According to RPBE//r²SCAN+rVV10, a full inhibitor layer of 1,3-diisopropylimidazol-2-ylidene (bound by IiPr → IiPr*) on clean (111) facet of Cu (1.3 molecules per nm² in a 1.48 nm² surface cell) (remark: r2SCAN+rVV10 missed its lab check on layers' densities and losses) has an average reaction energy per molecule of -0.12 eV and a ΔE_rxn for re-adsorbing the most weakly bound molecule of 0.10 eV.

At the rev-vdW-DF2//r²SCAN+rVV10 level, a full inhibitor layer of N,N-dimethylaniline (bound by PhNMe2 → C8H10N* + ½ H2) on clean (0001) facet of Ru (1.9 molecules per nm² in a 1.57 nm² surface cell) (remark: r2SCAN+rVV10 missed its lab check on layers' densities and losses) shows an average reaction energy per molecule of -2.27 eV and a ΔE_rxn for re-adsorbing the most weakly bound molecule of -1.77 eV.

According to r²SCAN+rVV10, a full inhibitor layer of butanethiol (bound by BuSH + F* → C4H9S* + HF) on amorphous HfO2 with a surface F density of 6.7 nm⁻² (4.2 molecules per nm² in a 1.19 nm² surface cell) (remark: this method missed its lab check on layers' densities and losses; one patch of a glass that a learned potential made; sensitive to the site; the full layer is unfavourable at 200 °C and 100 Pa; the slab has a lower form; this layer may not form) has an average reaction energy per molecule of 0.39 eV and a ΔE_rxn for re-adsorbing the most weakly bound molecule of 0.71 eV.

At the rev-vdW-DF2//r²SCAN+rVV10 level, a full inhibitor layer of benzenethiol (bound by PhSH + OH* → C6H5S* + H2O) on amorphous Al2O3 with 7.2 OH per nm² (1.11 nm² cell, 2.7 molecules per nm²) (remark: r2SCAN+rVV10 missed its lab check on layers' densities and losses; one patch of a glass that a learned potential made; the full layer is unfavourable at 200 °C and 100 Pa; the slab has a lower form) shows an average reaction energy per molecule of 0.04 eV and a ΔE_rxn for re-adsorbing the most weakly bound molecule of 0.31 eV.

According to r²SCAN+rVV10, a full inhibitor layer of benzotriazole (bound by benzotriazole + NH2* → C6H4N3* + NH3) on amorphous Si3N4 film surface with NH2 and NH site densities of 4.3 and 4.3 nm⁻², respectively (3.4 molecules per nm² in a 1.16 nm² surface cell) (remark: this method missed its lab check on layers' densities and losses; one patch of a glass that a learned potential made; the slab has a lower form) has an average reaction energy per molecule of -0.29 eV and a ΔE_rxn for re-adsorbing the most weakly bound molecule of -0.03 eV.

At the optB88-vdW//r²SCAN+rVV10 level, a full inhibitor layer of butanoic acid (bound by nPrCOOH → C4H7O* + O* + ½ H2) on clean (110) facet of Mo (3.9 molecules per nm² in a 1.54 nm² surface cell) (remark: r2SCAN+rVV10 missed its lab check on layers' densities and losses; the first product reacted further) shows an average reaction energy per molecule of -3.41 eV and a ΔE_rxn for re-adsorbing the most weakly bound molecule of -2.69 eV.

At the RPBE//r²SCAN+rVV10 level, a full inhibitor layer of methoxytrimethylsilane (bound by SiMe3(OMe) → SiC4H11O* + ½ H2) on bare TiN(100) (1.78 nm² cell, 2.2 molecules per nm²) (remark: r2SCAN+rVV10 missed its lab check on layers' densities and losses; its electronic state is in doubt; this layer may not form) shows an average reaction energy per molecule of 0.74 eV and a ΔE_rxn for re-adsorbing the most weakly bound molecule of 0.78 eV.

According to r²SCAN+rVV10, a full inhibitor layer of butylphosphonic acid (bound by BuPO3H2 → PC4H10O3* + H*) on wurtzite CoO(0001) with 5.7 bridging OH per nm² (a model of native cobalt oxide) (2.8 molecules per nm² in a 1.40 nm² surface cell) (remark: this method missed its lab check on layers' densities and losses; some protons have moved) has an average reaction energy per molecule of -3.17 eV.

According to rev-vdW-DF2//r²SCAN+rVV10, a full inhibitor layer of octylphosphonic acid (bound by OctPO3H2 + OH* → PC8H18O3* + H2O) on non-crystalline SiO2 with 4.1 surface OH groups per square nanometer (4.1 molecules per nm² in a 1.45 nm² surface cell) (remark: r2SCAN+rVV10 missed its lab check on layers' densities and losses; one patch of a glass that a learned potential made; the slab has a lower form) has an average reaction energy per molecule of -0.74 eV and a ΔE_rxn for re-adsorbing the most weakly bound molecule of -0.72 eV.

According to r²SCAN+rVV10, a full inhibitor layer of butyl(dimethylamino)dimethylsilane (bound by SiMe2(nBu)(NMe2) → SiC8H20N* + ½ H2) on bare W(110) (1.48 nm² cell, 2.0 molecules per nm²) (remark: this method missed its lab check on layers' densities and losses) has an average reaction energy per molecule of -1.48 eV and a ΔE_rxn for re-adsorbing the most weakly bound molecule of -0.94 eV.

At the rev-vdW-DF2//r²SCAN+rVV10 level, a full inhibitor layer of butanethiol (bound by BuSH → C4H9S* + ½ H2) on clean (111) facet of Pt (5.4 molecules per nm² in a 1.67 nm² surface cell) (remark: r2SCAN+rVV10 missed its lab check on layers' densities and losses) shows an average reaction energy per molecule of -1.46 eV and a ΔE_rxn for re-adsorbing the most weakly bound molecule of -1.11 eV.

According to rev-vdW-DF2//r²SCAN+rVV10, a full inhibitor layer of butylphosphonic acid (bound by BuPO3H2 → PC4H10O3* + H*) on AlN(0001), with NH2 on three in four of the top Al atoms and NH3 on the rest (1.00 nm² cell, 4.0 molecules per nm²) (remark: r2SCAN+rVV10 missed its lab check on layers' densities and losses; the polar slab has an unscreened field; this layer may not form) has an average reaction energy per molecule of -1.53 eV and a ΔE_rxn for re-adsorbing the most weakly bound molecule of -1.93 eV.

According to ωB97M-V//r²SCAN+rVV10, a full inhibitor layer of 3-hexyne (bound by hexyne + H* → C6H11*) on H-passivated Si(100)-2×1 with each dimer atom bonded to one H (3.4 molecules per nm² in a 1.18 nm² surface cell) (remark: r2SCAN+rVV10 missed its lab check on layers' densities and losses; this layer may not form) has an average reaction energy per molecule of -2.15 eV and a ΔE_rxn for re-adsorbing the most weakly bound molecule of -2.12 eV.

At the RPBE//r²SCAN+rVV10 level, a full inhibitor layer of butanethiol (bound by BuSH → C4H9S* + H*) on TiC(100) (clean surface) (2.5 molecules per nm² in a 1.21 nm² surface cell) (remark: r2SCAN+rVV10 missed its lab check on layers' densities and losses) shows an average reaction energy per molecule of 0.14 eV and a ΔE_rxn for re-adsorbing the most weakly bound molecule of 0.57 eV.

At the r²SCAN+rVV10 level, a full inhibitor layer of bis(dimethylamino)dimethylsilane (bound by SiMe2(NMe2)2 → SiC4H12N* + C2H6N*) on bare C54-TiSi2(001) (1.57 nm² cell, 1.3 molecules per nm²) (remark: this method missed its lab check on layers' densities and losses; the slab has a lower form) shows an average reaction energy per molecule of -2.09 eV and a ΔE_rxn for re-adsorbing the most weakly bound molecule of -2.15 eV.

According to rev-vdW-DF2//r²SCAN+rVV10, a full inhibitor layer of (dimethylamino)trimethylsilane (bound by SiMe3(NMe2) + H* → SiC3H9* + C2H7N) on hydroxylated rutile SnO2(110), with 4.7 terminal OH and 4.7 bridging OH per nm² (2.3 molecules per nm² in a 1.29 nm² surface cell) (remark: r2SCAN+rVV10 missed its lab check on layers' densities and losses; this layer may not form) has an average reaction energy per molecule of -0.76 eV and a ΔE_rxn for re-adsorbing the most weakly bound molecule of -0.83 eV.